Calculated properties

We ran ωB97M-V//ωB97X-D3(BJ) on gaseous MoCl⁺ (cation of: molybdenum monochloride) and found that its ground-state spin multiplicity is 5. We ran LAK ΔSCF on r2SCAN geometries on an O atom (neighbours Ga at 1.98 Å (which has 6 O), Ga at 1.99 Å (4 O), In at 2.26 Å (5 O), In at 2.47 Å (5 O); 2.49 Å from the defect) at an O vacancy holding one H (charge -1; as H on metal; the missing O was bonded to 1 In, 1 Ga and 2 Zn; nearest metals Ga at 1.9 Å, In at 2.2 Å, Zn at 2.2 Å, Zn at 2.7 Å and Zn at 3.6 Å) in amorphous InGaZnO4 cooled from the melt at 270 K/ps (remark: not checked against measurements; a learned potential made the glass; it may ionize in a larger cell; metals trap two of the electrons, and in HSE06 such forms are almost never as stable as charge +1; without the cell's charged background, about 0.2 eV higher per unit of positive charge) and found that its core-level O 1s binding-energy shift (relative to its element's mean in the defect-free film) is -0.40 eV. We ran DD-RSH-CAM on C_S in zinc-blende CdS (space group F-43m, #216) (remark: a further charge may be stable) and found that its highest stable charge is 0.00 e. We ran r2SCAN+rVV10 on zinc- and titanium-codoped wurtzite GaN, with 25% and 25% of cation sites occupied, respectively (fully relaxed Ga24Zn12Ti12N48 supercell, one special quasi-random structure) (remark: not checked against measurements) and found that its static permittivity perpendicular to c (at fixed strain) is 12.02 and its static permittivity along c (at fixed strain) is 13.78. We ran r2SCAN-D4//ωB97X-D3(BJ) on gaseous PdO2 (name: palladium dioxide) (remark: a ground state's spin is unsure) and found that its electronic energy of the quintet relative to the triplet is 0.29 eV. We ran r2SCAN ΔSCF on r2SCAN+rVV10 geometries on a Cl atom (in Cl3Zr; bonded to Zr) of the adsorbed product of the step O-H* + ZrCl4 → O-ZrCl3* + HCl on hydroxylated wurtzite ZnO(0001) (5.6 bridging OH/nm²) (surface coverage 0.92 nm⁻²) (remark: not checked against measurements; the slab has an unscreened polarization field; the product may have lower forms) and found that its core-level Cl 2p3/2 binding-energy shift (relative to Cl bonded to Zr in gaseous ZrCl4) is -4.18 eV, its initial-state part of the Cl 2p3/2 shift (relative to Cl bonded to Zr in gaseous ZrCl4) is -3.27 eV and its final-state (screening) part of the Cl 2p3/2 shift (relative to Cl bonded to Zr in gaseous ZrCl4) is -0.91 eV. We ran r2SCAN+rVV10 on polar o-HfO2 with 18.8% of the cations replaced by In and 4.69% of the O sites left vacant as compensation (cell and ions relaxed to zero stress, single Hf26In6O61 SQS cell, single-domain state, 1 along the long axis, 3 along P measured from the fluorite phase) (remark: not checked against measurements) and found that its piezoelectric constant e31 is 0.00 C/m², its piezoelectric constant e32 is -0.32 C/m², its piezoelectric constant e15 is 0.13 C/m² and its piezoelectric constant e24 is 0.82 C/m². We ran DFT-r2SCAN on interfacial Al in the Mo(110)/Ta-TaN(0001) coincidence interface (Ta-terminated TaN, WC structure type) (substituting at the most open Mo lattice site, areal density one solute per 1.05 nm², 15:14 cell matching, rotation angle 0.4°, TaN in-plane strains of 1.4% and -0.7%) (remark: not checked against measurements; an idealized interface, with no sites tried inside the TaN) and found that its segregation energy from a substitutional site in bulk Mo (negative if bound) is 0.07 eV. We ran harmonic transition-state theory on optB88-vdW//rev-vdW-DF2 on the reaction Al(hfac)I* → AlI* + hfac* on Al-terminated θ-CuAl2(001) (hfac: hexafluoroacetylacetonate) (remark: the same calculation in rev-vdW-DF2 missed its lab check on barriers; the saddle has no imaginary mode on a rigid slab) and found that its log10 of the forward rate constant in s⁻¹ (200 °C) is 5.0, its log10 of the forward rate constant in s⁻¹ (300 °C) is 6.5 and its log10 of the forward rate constant in s⁻¹ (400 °C) is 7.6. We ran r2SCAN + SOC + Boltzmann transport with a constant mean free path on Mg4Ir7As6 (space group Im-3m, #229) (cell and coordinates from the r²SCAN meta-GGA) (remark: the same calculation in r2SCAN missed its lab check) and found that its apparent carrier density from the size of the mean Hall coefficient at 295 K is 1.66 ×10²² cm⁻³ and its Hall mobility at 295 K per nm of mean free path is 1.15 cm²/(V s). We ran rev-vdW-DF2 on subsurface C interstitial in Ru(10-10) (C: 1.4 at./nm², strongest-binding site ≤ 2.15 Å deep) and found that its vibrational frequency of C in the fixed host (lowest of three modes) is 362 cm⁻¹, its vibrational frequency of C in the fixed host (middle of three modes) is 460 cm⁻¹ and its vibrational frequency of C in the fixed host (highest of three modes) is 725 cm⁻¹. When the gas-phase dissociation ZrCp2Cl2⁻ → ZrCpCl2 + Cp⁻ is calculated with ωB97M-V//ωB97X-D3(BJ) (remark: not checked against measurements), the dissociation energy at 0 K is 2.94 eV. We ran ωB97M-V//ωB97X-D3(BJ) on the Cl⁻ + Sn(OH)3⁺ ion-pair channel of gas-phase SnCl(OH)3 under electron impact (remark: not checked against measurements) and found that its thermochemical threshold energy at 0 K is 8.22 eV. We ran DFT-PBEsol on the Al impurity on the (111) surface of Cu (space group Fm-3m, #225) (unreconstructed stepped (332) surface, 11.7 Å wide terraces, close-packed B steps with triangular microfacets, one first-layer Cu at the terrace center replaced by Al every 7.6 Å parallel to the step) and found that its height above the unrelaxed terrace is 0.11 Å and its shortest Al-Cu distance is 2.51 Å. When a Zn atom (bonded to 3 O; to 4 O without the defect; 2.66 Å from the defect) at an O vacancy (charge 0; the missing O was bonded to 2 In, 1 Ga and 1 Zn; nearest metals Ga at 1.7 Å, In at 2.1 Å, In at 2.4 Å, Zn at 2.7 Å and Zn at 2.9 Å) in amorphous multicomponent oxide with In, Ga and Zn cations in a mole ratio of 2:1:3 is calculated with HSE06 on r2SCAN geometries (remark: such values missed their lab check; a learned potential made the glass; it may ionize in a larger cell), the quadrupole coupling C_Q of ⁶⁷Zn is 56.5 MHz. We ran r2SCAN+rVV10 on ferroelectric t-KNbO3(001) (P4mm) between (001)-oriented iridium plates with no voltage across them (17 cation planes thick, ending in NbO2, fcc Ir strained to fit the film, abrupt single-domain model, planes counted from the interface that the polarization points away from) (remark: not checked against measurements) and found that its out-of-plane polar cation-anion offset in cation plane 7 is 0.11 Å, its out-of-plane polar cation-anion offset in cation plane 8 is 0.06 Å, its out-of-plane polar cation-anion offset in cation plane 9 is 0.11 Å, its out-of-plane polar cation-anion offset in cation plane 10 is 0.06 Å, its out-of-plane polar cation-anion offset in cation plane 11 is 0.11 Å and its out-of-plane polar cation-anion offset in cation plane 12 is 0.06 Å. When Ge in place of one Rh atom 3.3 Å below the Si-terminated MnP-type RhSi(011) surface (axes b < a < c) is calculated with BEEF-vdW on rescaled rev-vdW-DF2 geometries (remark: the same calculation in rev-vdW-DF2 missed its lab check on pure metals; a whole plane shifted sideways, so it may depend on the slab's size; metastable, as a structure with a displaced host atom lies lower), the substitution energy (Ge taken from solid Ge, Rh returned to solid Rh) is 2.86 eV. When CH2* + O* → CH* + OH* on Ir(211) is calculated with harmonic transition-state theory on optB88-vdW//rev-vdW-DF2 (remark: the same calculation in rev-vdW-DF2 missed its lab check on barriers), the log10 of the forward rate constant in s⁻¹ (200 °C, per site at unit coverages) is -4.3, the log10 of the forward rate constant in s⁻¹ (300 °C, per site at unit coverages) is -1.3, the log10 of the forward rate constant in s⁻¹ (400 °C, per site at unit coverages) is 0.8 and the log10 of the backward rate constant in s⁻¹ (300 °C, per site at unit coverages) is -1.3. When the gas-phase electron-impact dissociative ionization e + SnH3Br → SnH2Br⁺ + H + 2e is calculated with r2SCAN-D4//ωB97X-D3(BJ) (remark: not checked against measurements), the thermochemical threshold energy at 0 K is 10.82 eV. We ran RPBE//rev-vdW-DF2 on BC on Ni-terminated delta-Ni2Si(100) (axes b < a < c) (remark: the same calculation in rev-vdW-DF2 missed its lab check) and found that its formation energy (against BH3(g), CH4(g) and H2(g)) is 2.00 eV. When GaN, layered hexagonal, buckling suppressed by constraint, cation-site dopants Sr (8.33%) and Sn (8.33%) (fully relaxed Ga40Sr4Sn4N48 supercell, one special quasi-random structure) is calculated with r2SCAN+rVV10, the volume per cation site is 24.01 Å³ and the c/a ratio is 1.391. We ran RPA@PBEsol//r2SCAN+rVV10 on RuCp2 adsorbed on hydroxylated α-Al2O3(0001), with 15.3 bridging OH per nm² (non-dissociative adsorption, θ = 0.73 nm⁻²) (remark: not checked against measurements) and found that its adsorption energy (negative if bound) is -0.59 eV. When the gas-phase reaction TaCl5(CO) → TaCl5 + CO is calculated with a collision-limit estimate on CCSD(T)//PBE0-D3(BJ) (remark: not checked against measurements; at the collision or kT/h limit), the log10 of an upper bound on the high-pressure rate constant in s⁻¹ (200 °C) is 13.0. We ran B2GP-PLYP-D3(BJ)//ωB97X-D3(BJ) on F⁻ production by DEA to gas-phase ReF6 with ReF5 as the neutral fragment (remark: not checked against measurements) and found that its thermochemical threshold energy at 0 K is 0.61 eV. We ran a mean-field microkinetic model on rev-vdW-DF2 (worse than guessing on published processes) on thermal ALD of CoSi on Co/Si-terminated CoSi(100) using Co(acac)3 followed by Si3H8 (doses: 10 Pa for 2 s then 100 Pa for 10 s, with 5 s purges, acac: acetylacetonate) (remark: this model missed its lab check; the model has no sink for the precursor's carbon, so any that stays limits growth; no growth of CoSi, with solid C favoured; that may be false, as this functional puts deposition too far uphill) and found that its net Co growth per cycle (400 °C) is 0.00 atoms/nm² and its net Si growth per cycle (400 °C) is 0.00 atoms/nm². When a free pair of neutral magnesium and cadmium atoms (vs. E_cm, classical scattering on the repulsive part of V(r), lowest state found) is calculated with scalar-relativistic r2SCAN (remark: not checked against measurements), the momentum-transfer cross section (at 100 eV) is 3.69 Å², the momentum-transfer cross section (at 300 eV) is 2.22 Å², the momentum-transfer cross section (at 1000 eV) is 1.09 Å² and the momentum-transfer cross section (at 3000 eV) is 0.517 Å². We ran B2GP-PLYP-D3(BJ)//ωB97X-D3(BJ) on the gas-phase dissociative electron attachment e⁻ + CHFBr2 → CFBr2⁻ + H (remark: not checked against measurements) and found that its thermochemical threshold energy at 0 K is 1.75 eV. We ran r2SCAN+rVV10//rev-vdW-DF2 on SiBr2N(CH3)2* dissociation to N(CH3)2* and SiBr2* on the Si termination of ZrSi2(021) (c < a < b setting) (remark: the same calculation in rev-vdW-DF2 missed its lab check) and found that its activation barrier from the adsorbed reactant is 0.67 eV. When interstitial N in bixbyite In2O3 (space group Ia-3) is calculated with DD-RSH-CAM (remark: a lower state may be missing; a further charge may be stable; this method missed its lab check), the highest stable charge is 3 e and the lowest stable charge is 0.00 e. When the gas-phase reaction InEtCl2 → InCl2 + Et is calculated with a collision-limit estimate on ωB97M(2)//PBE0-D3(BJ) (remark: not checked against measurements), the log10 of an upper bound on the high-pressure rate constant in s⁻¹ (200 °C) is -8.2, the log10 of an upper bound on the high-pressure rate constant in s⁻¹ (300 °C) is -3.4 and the log10 of an upper bound on the high-pressure rate constant in s⁻¹ (400 °C) is 0.0. We ran PBEsol ΔSCF on r2SCAN+rVV10 geometries on an F atom (bonded to 3 Mo of the surface) of the adsorbed product of the step WF5* → WF4* + F* (earlier: WF6 dissociates at its bond to F) on clean Mo(110) surface (surface coverage 0.89 nm⁻²) (remark: its lab check passed, but had no case like this; the product may have lower forms) and found that its core-level F 1s binding energy (from the Fermi level, calibrated to one measured line) is 684.73 eV. We ran B2GP-PLYP-D3(BJ)//ωB97X-D3(BJ) on the gas-phase ion-pair formation e⁻ + Al(nPr)Cl2 → AlCl2⁻ + nPr⁺ (rearranged) + e⁻ (remark: not checked against measurements) and found that its thermochemical threshold energy at 0 K is 8.25 eV.